Computed values

When the alpha-RhBi₂(010) surface (film thickness 10.2 Å) is calculated with DFT (r2SCAN), the surface formation energy is 0.76 J/m2. When the AlCu(010) surface (P2₁/m, no. 11) (film thickness 8.0 Å) is calculated with HSE12 (remark: doubtful: it includes the strain energy of another functional's geometry), the surface formation energy is 1.30 J/m2.